Simulation summary

With r2SCAN with semicore states, we obtain for an In atom (bonded to 6 O at 2.13 to 2.41 Å) in amorphous In-Ga-Zn oxide (In:Ga:Zn = 4:2:3) (defect-free, quenched sample 6) (remark: such values missed their lab check, which had only other elements; a learned potential made the glass) a quadrupole coupling C_Q of ¹¹⁵In of 183 MHz.
With LAK on r2SCAN geometries, we obtain for an In atom (bonded to 5 O; 4.00 Å from the defect) at an O vacancy holding two H (charge 0; as two H on metals; the missing O was bonded to 2 In and 2 Zn; nearest metals Zn at 2.1 Å, In at 2.2 Å, Zn at 2.6 Å, In at 3.2 Å and Ga at 3.4 Å) in a-InGaZnO<sub>4</sub> at a low density of 5.24 g/cm³ (remark: such values missed their lab check, which had only other elements; a learned potential made the glass; includes a lasting rearrangement of the glass) a quadrupole coupling C_Q of ¹¹⁵In of 181 MHz.
With r2SCAN with semicore states, we obtain for an In atom (bonded to 6 O at 2.09 to 2.60 Å) in In-Ga-Zn oxide (amorphous, 2:1:1 metal atomic ratio) (defect-free, quenched sample 7) (remark: such values missed their lab check, which had only other elements; a learned potential made the glass) a quadrupole coupling C_Q of ¹¹⁵In of -217 MHz.
With r2SCAN with semicore states, we obtain for an In atom (bonded to 5 O at 2.09 to 2.28 Å) in In-Ga-Zn oxide (amorphous, 3:1:2 metal atomic ratio) (defect-free, quenched sample 6) (remark: such values missed their lab check, which had only other elements; a learned potential made the glass) a quadrupole coupling C_Q of ¹¹⁵In of 387 MHz.
With HSE06 on r2SCAN geometries, we obtain for an In atom (bonded to 5 O at 2.09 to 2.21 Å) in In-Ga-Zn oxide (amorphous, 2:2:1 metal atomic ratio) (defect-free, quenched sample 2) (remark: such values missed their lab check, which had only other elements; a learned potential made the glass) a quadrupole coupling C_Q of ¹¹⁵In of -169 MHz.
With LAK on r2SCAN geometries, we obtain for an In atom (with a share of the trapped electrons; neighbours O at 2.10, 2.14 and 2.14 Å; nearest metal Zn at 2.54 Å; 4.03 Å from the defect) at interstitial H (charge -1; as a hydroxyl; nearest metals Zn at 2.4 Å, In at 2.5 Å, Zn at 2.7 Å, Zn at 2.7 Å and In at 2.9 Å) in In-Ga-Zn oxide (amorphous, 2:1:2 metal atomic ratio) (remark: such values missed their lab check, which had only other elements; a learned potential made the glass; metals trap two of the electrons, and in HSE06 such forms are almost never as stable as charge +1; includes a lasting rearrangement of the glass) a quadrupole coupling C_Q of ¹¹⁵In of -287 MHz and a field-gradient asymmetry η of 0.47.
Calculations on an In atom (bonded to 5 O at 2.03 to 2.29 Å) in amorphous In<sub>2</sub>O<sub>3</sub> (defect-free, quenched sample 3) with LAK on r2SCAN geometries (remark: such values missed their lab check, which had only other elements; a learned potential made the glass) yield a quadrupole coupling C_Q of ¹¹⁵In of 199 MHz.
With LAK on r2SCAN geometries, we obtain for an In atom (bonded to 5 O; 3.30 Å from the defect) at an O vacancy holding two H (charge +2; as one H on metal and a hydroxyl; the missing O was bonded to 3 In; nearest metals In at 2.1 Å, In at 2.1 Å, In at 2.3 Å, In at 3.4 Å and In at 3.6 Å) in amorphous In-Zn-O with In:Zn = 5:1 (remark: such values missed their lab check, which had only other elements; a learned potential made the glass; includes a lasting rearrangement of the glass) a quadrupole coupling C_Q of ¹¹⁵In of 355 MHz.